Computed values

| Crystal | Symmetry | Case | Method | Remark | Result |
|---|---|---|---|---|---|
| Ta2N | P-31m | Ca atom occupying a Ta lattice site | RPBE on r2SCAN geometries | not checked against measurements | solution energy of Ca relative to bulk Ca and bulk Ta 1.55 eV |
| amorphous GeS2 | - | reaction Ge-S + NH3 → Ge-NH2 + H-S of one molecule with one Ge-S bond, at one 2.15 Å bond picked for a low transition state, with the attacked Ge bonded to 3 S, and the leaving S to 2 Ge at an angle of 105° to the bond | r2SCAN on r2SCAN+rVV10 geometries | the same calculation in r2SCAN+rVV10 missed its lab check on reaction energies; a learned potential made the glass; other bonds change too; includes a settling of the glass itself | overall reaction energy from the free gas molecule and guest-free glass to the product (negative if downhill) -0.67 eV |
| interstitial hydrogen in amorphous indium gallium zinc oxide (In:Ga:Zn = 10:1:1) | - | 177-atom sample no. 6 | HSE06 hybrid DFT | a learned potential made the glass; the activation energy is too high, to judge by measurements | migration energy for long-range transport measured from the global-minimum site, charge state +1 1.27 eV |
| bare tetragonal SrTiO3(001), SrO-ended | - | ordered monolayer of the sulfonic acid C4H10O3S (R-SO3H → RSO3* + H*, R = butyl, H* on a surface anion), 2.2 molecules per nm², 2 per cell | BEEF-vdW on rev-vdW-DF2 geometries | this kind of calculation missed its lab check; such changes were mostly too negative | WF shift vs. uncoated substrate (flat-band vacuum-level step) 1.23 eV |
| amorphous InGaZnO4 slab bearing 6.9 OH per square nanometer of surface | - | loss peak (mostly the antisymmetric C-H stretch of CH3 bonded to C) in the infrared difference spectrum (after less before, reacting groups only, field normal to the surface, 20 cm-1 line width) of the step O-H* + O-ZnEt* → (O)2Zn* + C2H6 (earlier: ZnEt2 binds at O-H and loses Et as C2H6), 1.2 nm² cell | r2SCAN+rVV10 | such values missed their lab check in r2SCAN+rVV10; one small patch, and a learned potential made the glass; the product may have lower forms | harmonic vibrational frequency 3053 1/cm |
| gas-phase abstraction NbH3Cp2 + Cl → NbH2Cp2 + HCl | - | - | collision theory for hard spheres 5 Å across | not checked against measurements; no saddle was found, and the real rate may be far lower; the pair may lose H2 instead | base-10 logarithm of an upper limit to the limiting high-pressure rate constant k∞ in cm³ molecule⁻¹ s⁻¹ at 100 °C -9.4; base-10 logarithm of an upper limit to the limiting high-pressure rate constant k∞ in cm³ molecule⁻¹ s⁻¹ at 200 °C -9.3; base-10 logarithm of an upper limit to the limiting high-pressure rate constant k∞ in cm³ molecule⁻¹ s⁻¹ at 300 °C -9.3; base-10 logarithm of an upper limit to the limiting high-pressure rate constant k∞ in cm³ molecule⁻¹ s⁻¹ at 400 °C -9.3 |
| clean Pt(111) | - | C atom (bonded to 3 F and C; C-F 1.34 Å, C-C 1.53 Å) of intact adsorbed hexafluoroacetylacetone (enol), coverage 0.94 per nm² | r2SCAN on r2SCAN+rVV10 geometries | - | net Bader charge of the carbon atom in the ground state 1.88 e; Q_Bader of C (final state, incl. core-hole charge) 0.85 e; gain in QTAIM electron population of the adsorbate due to the core hole (exaggerates the charge transfer) 0.63 |
| TaC | Fm-3m | S diffusing interstitially, at rest S takes a site of C and pushes that atom out, at the highest saddle for diffusion in three dimensions, S next to 4 C and 3 Ta | r2SCAN meta-GGA | rough, from a coarse k-mesh | defect relaxation volume 20.1 Å³ |
| amorphous In-Ga-Zn oxide (In:Ga:Zn = 2:3:1) | - | O atom (bonded to 1 In, 2 Ga and 1 Zn; 2.79 Å from the defect) at an O vacancy (charge +2; the missing O was bonded to 1 In and 2 Ga; nearest metals Ga at 2.3 Å, Ga at 2.4 Å, In at 2.6 Å, Zn at 2.8 Å and Ga at 3.1 Å) | HSE06 on r2SCAN geometries | such values missed their lab check; a learned potential made the glass; includes a lasting rearrangement of the glass | ¹⁷O quadrupolar coupling constant C_Q -2.02 MHz |
| alpha-quartz SiO2 | P3_221 | pair made of a Ga atom occupying a Si lattice site and a Ge atom occupying a Si lattice site, charge +1, spin 1, about C1 symmetry, nucleus: O with 1 Si at 1.70 Å and 1 Ga at 1.90 Å, 2.84 Å from the atom with the most spin | PBEsol on HSE06 geometries | not a gapped ground state in this method | ¹⁷O A_iso -8.46 MHz; anisotropic ¹⁷O hyperfine coupling constant b (A∥ = a + 2b) -31.7 MHz; ¹⁷O CQ -4.24 MHz; N↑ − N↓ in the atom's Voronoi cell 0.482 electrons |
| additional O atom in a-TiN | - | in one cell, at the most stable site, with nearby atoms Ti 1.94, Ti 1.94, Ti 2.01 Å away, without zero-point energy | PBEsol on rescaled r2SCAN geometries | not checked against measurements; the glass itself settled at a site, which makes this unsure; a most stable site has a host atom moved to another place, and a lower one may have been missed; a learned potential made the glass | energy of solution per solute atom at the most favorable site with respect to gas-phase triplet O2 -4.97 eV |
| a-InGaZnO (In:Ga:Zn = 2:1:3) | - | Zn atom (neighbours O at 1.91, 1.92, 2.11 and 2.13 Å; nearest metal Ga at 2.88 Å; 3.93 Å from the defect) at an O vacancy (charge +2; the missing O was bonded to 1 In, 1 Ga and 2 Zn; nearest metals Zn at 2.2 Å, Ga at 2.3 Å, Zn at 2.4 Å, In at 2.6 Å and Zn at 3.4 Å) | LAK on r2SCAN geometries | such values missed their lab check; a learned potential made the glass | QCC C_Q for Zn-67 32.3 MHz; electric-field-gradient (EFG) asymmetry η 0.56 |
| monoclinic HfO2 | - | pair made of an In atom occupying a Hf lattice site and a S atom occupying an O lattice site, charge +3, on the O site with 4 Hf at 2.14 to 2.25 Å, atom: S with 2 O at 1.60 to 1.62 Å, 1 In at 2.59 Å and 3 Hf at 2.67 to 3.28 Å, part of the defect | PBEsol ΔSCF on r2SCAN geometries | such values missed their lab check, which had only other elements | S 2p core-level binding energy shift relative to substitutional S on the O site in charge state 0 5.58 eV |
| InP (F-43m) with Cl on 3.12% of the P sites (6.1×10²⁰ cm⁻³) | - | periodic array of neutral dopants, at the undoped r2SCAN+rVV10 lattice, site symmetry m, no spin-orbit coupling | r2SCAN meta-GGA | not checked against measurements; the host is distorted throughout the cell | E(lowest split CBM level, doped) − E_CBM(undoped) -1.372 eV; lowest-sublevel spectral weight of the split conduction band minimum (CBM) 8 %; conduction band edge shift ΔEc on doping (second-lowest split level) -0.966 eV; spectral weight of the first excited sublevel of the split conduction band minimum (CBM) 8 %; energy shift due to doping of the third-lowest-lying level of the split conduction band bottom 0.106 eV; spectral weight of the third-lowest CBM-derived level 75 % |
| La2O3 with an amorphous structure | - | one He atom, at one cell's lowest site, centred 0.63 Å from the nearest atom of the undisturbed glass, closest contact He to La 2.69 Å | r2SCAN on r2SCAN+rVV10 geometries | not checked against measurements; a learned potential made the glass; bonds of the glass change; counted from a lower form of the glass | insertion energy (from the gas phase, negative when bound) 0.27 eV |
| diamond cubic Si | Fd-3m | In on Si's site next to interstitial Ni, net spin 1 μB at charge 0 and 0 μB at charge -1, in a metastable form at charge 0 | HISS | the carrier changes its orbital on the way; one vibration describes it poorly; such barriers missed their lab check, and real ones can be far lower | classical electron-capture energy barrier from the crossing of the configuration-coordinate curves, initial charge 0 0.01 eV; nonradiative electron capture barrier in the Marcus approximation, charge state 0 before capture 0.00 eV; Marcus barrier for hole capture in charge state -1 0.09 eV |
| adsorbed Ta monomer at a type-B step (triangular microfacet) on Hf(0001) | - | - | GGA-PBEsol | the adatom is metastable, as it's lower once it enters or rearranges the surface | closest Hf contact distance at the base of the step 2.68 Å; Hirshfeld local magnetic moment magnitude at the bottom of the step 0.00 μB |
| extra hydrogen atom in an interstitial position near the SiO2/SiC(11-20) boundary (4H polytype) | - | 4.3 Å into the amorphous SiO2 from interface 1, bonded to 1 O at charge +1, bonded to 1 Si at charge -1 | HSE06 hybrid DFT | one site in one model; not converged with the cell's size; this method missed its lab check; includes rebonding | mass-weighted atomic displacement on charge capture or emission, ΔQ (+1/-1) 12.3 amu^½ Å |
| gaseous Mo(CH2CHCHCH2)2(C2H5)I | - | - | ωB97X-D3(BJ) | - | dipole moment 5.08 D |
| O vacancy close to the SiO2/GaN interface for the two polar orientations of GaN | - | 1.2 Å into the amorphous SiO2 from interface 1, the Ga face, (0001), of GaN against SiO2, total charge +2, reaction: H in the O vacancy + H on a nearby anion → the vacancy + H2 | HISS | one path at one site in one model; not checked against measurements | activation energy of the forward reaction 0.62 eV; reverse activation energy 0.77 eV; reaction energy, ΔE -0.15 eV |
| the reactant complex of the gas-phase protolysis Cu(iPr-amd) + (CH3)3CNH2 → Cu((CH3)3CNH) + HiPr-amd | - | singlet; HiPr-amd: N,N'-diisopropylacetamidine, iPr-amd: N,N'-diisopropylacetamidinate | ωB97X-D3(BJ) | - | interatomic distance R(Cu-N) for the bond cleaved during the reaction 1.88 Å; Mayer bond order for the copper–nitrogen bond that undergoes cleavage in the reaction 0.78; interatomic distance R(H-N) for the bond cleaved during the reaction 1.02 Å; Mayer bond order for the hydrogen–nitrogen bond that undergoes cleavage in the reaction 0.95; Cu-N internuclear distance for the bond formed in going from reactants to products 1.95 Å; bond order (Mayer) of the Cu–N bond formed on going from reactants to products 0.53 |
| rhombohedral AlLaO3 | R-3c | N atom occupying an O lattice site, net spin 2 μB at charge +1 and 1 μB at charge 0 | HISS | one charge is never the lowest (negative U); the spin is unsure; from an extrapolated curve; such barriers missed their lab check, and real ones can be far lower | classical electron-capture energy barrier from the crossing of the configuration-coordinate curves, initial charge +1 2.09 eV |
| gas-phase protolysis Rh(EtCp)(chd) + PH3 → Rh(PH2)(chd) + EtCpH | - | EtCpH: 1-ethylcyclopentadiene, chd: 1,3-cyclohexadiene | ωB97X-D3(BJ) | - | length of the new rhodium–phosphorus bond in the first reaction product 2.25 Å; MBO(Rh–P) for the new bond in the first product 1.09; Rh Hirshfeld charge (first product) 0.24 e; H-C bond length in the second product (bond formed by the reaction) 1.11 Å; second-product Mayer bond order for the newly created H–C bond 0.92 |
| protolytic elimination of HCl from WCl2F3 + HF to form WClF4 in the gas phase | - | - | transition-state theory with Eckart tunneling on r2SCAN-D4//ωB97X-D3(BJ) | the same calculation in ωB97M-V missed its lab check on rates; overstated, as the saddle lies below the reactants; strong spin-orbit coupling is left out | log₁₀ of the rate coefficient in cm³ molecule⁻¹ s⁻¹ at 100 °C in the high-pressure limit -9.7; log₁₀ of the rate coefficient in cm³ molecule⁻¹ s⁻¹ at 200 °C in the high-pressure limit -10.4; log₁₀ of the rate coefficient in cm³ molecule⁻¹ s⁻¹ at 300 °C in the high-pressure limit -10.9; log₁₀ of the rate coefficient in cm³ molecule⁻¹ s⁻¹ at 400 °C in the high-pressure limit -11.2 |
| sapphire (Al2O3) | - | pair made of a Cl atom occupying an O lattice site and a Si atom occupying an Al lattice site, charge +1, spin 1/2, about C1 symmetry, nucleus: Cl with 3 Al at 2.12 to 2.23 Å and 1 Si at 2.38 Å, part of the defect, 2.38 Å from the atom with the most spin | HSE06 hybrid DFT | this charge is never the stable one; the sign means little, as η is near 1 | quadrupolar coupling constant CQ of chlorine-35 14.1 MHz; EFG asymmetry (Vxx − Vyy)/Vzz 0.94 |
| CHOH* dissociation to HCO* + H* on the HfN(100) surface exposing both Hf and N | - | - | rev-vdW-DF2 | not checked against measurements | ΔEr (each adsorbed species calculated separately) -1.34 eV |
| Ge | Fd-3m | Pt dopant on the Ge lattice site at the Shockley partial with 90° between its line and Burgers vector, Burgers vector 1/6⟨112⟩, line along ⟨110⟩, glide plane (111), core structure: glide set, with the single-period reconstruction, one defect per 16.1 Å of line | r2SCAN meta-GGA | this method missed its lab check in Si; the clean core has a lower form, which was corrected for | defect–dislocation interaction energy at defect charge q = 0, with attraction counted as positive 1.21 eV; defect–dislocation interaction energy at defect charge q = -1, with attraction counted as positive 1.27 eV |
| WS2 | - | lattice W atom given an initial recoil energy, 2H polytype, bonded to 6 S, 150-atom cell at 0 K, at r2SCAN+rVV10's lattice, kicked about 3° off the line of one of its bonds, away from that neighbour, 42° from pointing at a bonded neighbour, 47° from the c axis, on a line that passes 1.3 Å from the S atom 3.8 Å ahead | r2SCAN molecular dynamics | - | largest single-atom E_kin excluding the struck atom, following a recoil of 6.91 eV 0.8 eV; largest single-atom E_kin excluding the struck atom, following a recoil of 11.9 eV 2.2 eV; largest single-atom E_kin excluding the struck atom, following a recoil of 14.3 eV 2.0 eV; largest single-atom E_kin excluding the struck atom, following a recoil of 17.2 eV 2.8 eV; largest single-atom E_kin excluding the struck atom, following a recoil of 18.8 eV 2.6 eV; largest single-atom E_kin excluding the struck atom, following a recoil of 20.6 eV 2.3 eV |
| clean W(110) | - | ordered monolayer of the amine C6H7N (R-NH2 → RNH2*, R = phenyl) | r2SCAN+rVV10 on rev-vdW-DF2 geometries | this kind of calculation missed its lab check; at one density or more, a ring has leant over, and binds through its carbons | surface coverage that minimizes the energy per molecule (out of 3.54, 4.04 and 4.72) 3.54 molecules/nm² |
| clean Ni(111) | - | ordered monolayer of the carboxylic acid C13H10O2 (R-COOH → RCOO* + ½ H2, R = biphenyl-4-yl), 3.85 molecules per nm², 2 per cell | optB88-vdW on rev-vdW-DF2 geometries | this kind of calculation missed its lab check; such changes were mostly too negative; noisy by about 0.05 eV | work function change upon coating -1.46 eV |
| wurtzite ZnO | - | vanadium atom occupying a Zn lattice site, charge +1, 2 unpaired electrons, no free-carrier scattering, 1e20 defects/cm³, averaged over directions | r2SCAN + T-matrix and Boltzmann transport | this method missed its lab check on dopants that give free carriers; the defect's scattering is probably a little low; leaves out scattering by the defect's spin or reorientation | LTC at room temperature with the defect modelled solely by changes in interatomic force constants 44.0 W/mK |
| reaction Rh(MeCp)(chd)* + O* → Rh(cyclo[CH2CHCHCHCHCH])(MeCp)* + OH* on Rh(111) precovered with 7.6 O per nm² | - | 1.57 nm² cell, chd: 1,3-cyclohexadiene | harmonic transition-state theory on r2SCAN+rVV10//rev-vdW-DF2 | the same calculation in rev-vdW-DF2 missed its lab check on clean surfaces' barriers; includes a transfer of charge that depends on the cell, and is probably overstated; the layer has a lower arrangement that the search missed; the layer rearranges into a higher form than its reference, and a lower one may exist; the search may have missed a lower arrangement of the layer; the slab's lower magnetic state isn't used; may be too fast, as any rise to the separated fragments isn't counted | log10 of the forward rate constant in site⁻¹ s⁻¹ at 200 °C and unit coverages 7.8; log10 of the forward rate constant in site⁻¹ s⁻¹ at 300 °C and unit coverages 8.7; log10 of the forward rate constant in site⁻¹ s⁻¹ at 400 °C and unit coverages 9.3 |